Calculated properties

According to optB88-vdW//rev-vdW-DF2, the reaction Ni(tmeda)Cl* → NiCl* + tmeda* on Si-terminated NiSi2(111) (tmeda: tetramethylethylenediamine) (remark: the same calculation in rev-vdW-DF2 missed its lab check; the barrier may be far too high, as the path may not begin at the reactant's lowest pose) has an intrinsic activation energy of the surface step, from the adsorbed reactant of 0.74 eV.